formula	symmetry	functional	magnetization M [Bohr magnetons per atom]
BaSe3	P-42_1m, #113	HSE06 hybrid DFT	0.0